Simulation summary

[r²SCAN] MnCoGe [P3m1], dilute As solute (remark: it replaces Ge; with a chemical potential of 0.0 eV for the replaced atom): dissolution energy from the elemental solute = 0.01 eV
[r²SCAN] ZrAl8C7 [R-3m, rhombohedral], dilute Cu solute (remark: it replaces Al; with a chemical potential of -0.39 eV for the replaced atom): dissolution energy from the elemental solute = 2.52 eV